{"compound": "C22H25Br2NO2S2Ge", "space_group": "P-1", "method": "HSE06+D3(BJ)", "remark": "doubtful", "directionally averaged hole effective mass (harmonic mean) [m₀]": 3.811}
{"compound": "ordered Ag2HgSi0.5Ge0.5Se2Te2", "space_group": "C2", "method": "r2SCAN", "directionally averaged hole effective mass (harmonic mean) [m₀]": 0.151}
{"compound": "SrZnBiH", "space_group": "P3m1", "method": "optPBE-vdW", "directionally averaged hole effective mass (harmonic mean) [m₀]": 0.052}
{"compound": "Te2Se", "space_group": "P63mc", "method": "rev-vdW-DF2", "remark": "doubtful: the gap is so narrow that the bands may be inverted", "directionally averaged hole effective mass (harmonic mean) [m₀]": 0.224}
{"compound": "cubic perovskite TlMnF3", "system": "-2% uniaxial strain parallel to [001]", "method": "LDA+U", "remark": "doubtful", "directionally averaged hole effective mass (harmonic mean) [m₀]": 3.139}
{"compound": "Pb2Y2ZnW2O12", "space_group": "R-3", "system": "+1% isotropic strain within the (0001) plane", "method": "r2SCAN", "directionally averaged hole effective mass (harmonic mean) [m₀]": 0.980, "E_strained − E_unstrained [meV atom⁻¹]": 2.173, "mean in-plane stress (negative in compression) [GPa]": 2.905}
{"compound": "antipolar orthorhombic HfO2", "system": "[001]–[010] shear strain: +1.5%", "method": "PBEsol", "directionally averaged hole effective mass (harmonic mean) [m₀]": 2.111, "E_strained − E_unstrained [meV atom⁻¹]": 1.046, "τ_shear [GPa]": 2.048}
{"compound": "CaBeP2Te3Se3", "space_group": "P1", "method": "r²SCAN+D3(BJ)", "remark": "doubtful", "directionally averaged hole effective mass (harmonic mean) [m₀]": 0.622}
{"compound": "BiGaWO6", "space_group": "P312", "method": "LDA", "directionally averaged hole effective mass (harmonic mean) [m₀]": 0.552}
{"compound": "HfS2", "space_group": "P42/nmc", "method": "r2SCAN", "directionally averaged hole effective mass (harmonic mean) [m₀]": 0.440}
{"compound": "C6H12Se2", "space_group": "P-1", "method": "HSE06+D3", "remark": "doubtful", "directionally averaged hole effective mass (harmonic mean) [m₀]": 4.739}
{"compound": "C6H11AuCl2S3", "space_group": "P212121", "system": "+2% strain along [001], no Poisson relaxation", "method": "rVV10", "directionally averaged hole effective mass (harmonic mean) [m₀]": 4.936, "E_strained − E_unstrained [meV atom⁻¹]": 0.322, "uniaxial tensile stress (negative in compression) [GPa]": 0.408}
{"compound": "SrO2", "space_group": "Pa-3", "method": "r2SCAN", "directionally averaged hole effective mass (harmonic mean) [m₀]": 1.681}
{"compound": "ScIn2BN4", "space_group": "R3m", "method": "r2SCAN", "directionally averaged hole effective mass (harmonic mean) [m₀]": 0.512}
{"compound": "rhombohedral LaGaO3", "space_group": "R-3c", "method": "r2SCAN", "remark": "doubtful", "directionally averaged hole effective mass (harmonic mean) [m₀]": 1.323}
{"compound": "rhombohedral BiFeO3", "space_group": "R3c", "system": "-2% isotropic strain within the (11-20) plane", "method": "HSE06", "remark": "doubtful", "directionally averaged hole effective mass (harmonic mean) [m₀]": 1.786}
{"compound": "ordered In0.6Sc0.4N", "space_group": "C2/m", "system": "+3% strain along [001], no Poisson relaxation", "method": "r2SCAN", "directionally averaged hole effective mass (harmonic mean) [m₀]": 0.475, "E_strained − E_unstrained [meV atom⁻¹]": 12.37, "uniaxial tensile stress (negative in compression) [GPa]": 11.08}
{"compound": "ordered Sr0.5Ca0.5Sn0.5Ge0.5Se2", "space_group": "P1", "method": "PBEsol", "remark": "doubtful: it relaxed to a cell whose proportions differ from the given one's by over 8%", "directionally averaged hole effective mass (harmonic mean) [m₀]": 0.444, "energy relative to the P2/m ordering [meV atom⁻¹]": -14.27}
{"compound": "WSSe", "space_group": "P-6m2", "method": "GLLB-SC", "directionally averaged hole effective mass (harmonic mean) [m₀]": 0.778}
{"compound": "K2CaPbCl6", "space_group": "Fm-3m", "method": "PBEsol", "directionally averaged hole effective mass (harmonic mean) [m₀]": 0.969, "median energy of optical transitions [eV]": 7.693}
{"compound": "CuCN", "space_group": "P6mm", "method": "BLYP", "remark": "doubtful: it relaxed to a cell whose proportions differ from the given one's by over 8%", "directionally averaged hole effective mass (harmonic mean) [m₀]": 3.247}
{"compound": "C18H10Br2N2", "space_group": "P21/c", "method": "rVV10", "directionally averaged hole effective mass (harmonic mean) [m₀]": 2.720, "polycrystalline shear modulus in the Voigt-Reuss-Hill approximation [GPa]": 6.20, "Young's modulus E in the Hill approximation [GPa]": 16.53, "Hill-averaged Poisson ratio": 0.334}
{"compound": "ordered Hf0.25Zr0.25Ti0.5O2", "space_group": "Cm", "system": "-2.4% isotropic strain within the (001) plane", "method": "r2SCAN", "directionally averaged hole effective mass (harmonic mean) [m₀]": 1.817, "E_strained − E_unstrained [meV atom⁻¹]": 11.15, "mean in-plane stress (negative in compression) [GPa]": -4.911}
{"compound": "B6As5Sb", "space_group": "Pm", "method": "PBEsol", "directionally averaged hole effective mass (harmonic mean) [m₀]": 0.238, "median energy of optical transitions [eV]": 5.350}
{"compound": "GeH4", "space_group": "C2/c", "system": "at 2 GPa", "method": "LDA", "directionally averaged hole effective mass (harmonic mean) [m₀]": 0.512}
{"compound": "AgAl3In2Se8", "space_group": "P-4", "method": "PBEsol", "directionally averaged hole effective mass (harmonic mean) [m₀]": 0.892, "median energy of optical transitions [eV]": 4.769}
{"compound": "ordered GaSe0.25S0.75", "space_group": "C2/m", "system": "C2/m atomic arrangement with 50% mixed pairs", "method": "r²SCAN+D3(BJ)", "directionally averaged hole effective mass (harmonic mean) [m₀]": 0.418, "energy relative to the Cm ordering [meV atom⁻¹]": -1.749}
{"compound": "LiCuSe", "space_group": "P63/mmc", "method": "r2SCAN", "directionally averaged hole effective mass (harmonic mean) [m₀]": 0.234, "polycrystalline shear modulus in the Voigt-Reuss-Hill approximation [GPa]": 15.42, "Young's modulus E in the Hill approximation [GPa]": 41.90, "stiffness matrix element C11 [GPa]": 129.1, "stiffness matrix element C12 [GPa]": 91.36}
{"compound": "IBr3", "space_group": "P-1", "system": "cell parameters taken from ICl3", "method": "rev-vdW-DF2", "directionally averaged hole effective mass (harmonic mean) [m₀]": 1.623}
{"compound": "SbS2", "space_group": "C2/m", "system": "+3% biaxial strain in the (001) plane, other dimensions held", "method": "rev-vdW-DF2", "directionally averaged hole effective mass (harmonic mean) [m₀]": 0.337, "E_strained − E_unstrained [meV atom⁻¹]": 14.62, "mean in-plane stress (negative in compression) [GPa]": 3.166}
{"compound": "InSeO3H", "space_group": "P-1", "method": "r2SCAN", "remark": "doubtful", "directionally averaged hole effective mass (harmonic mean) [m₀]": 1.048}
{"compound": "Cs2NaScCl6 double perovskite", "space_group": "Fm-3m", "system": "-2% biaxial strain in the (001) plane", "method": "rSCAN", "remark": "doubtful", "directionally averaged hole effective mass (harmonic mean) [m₀]": 1.593}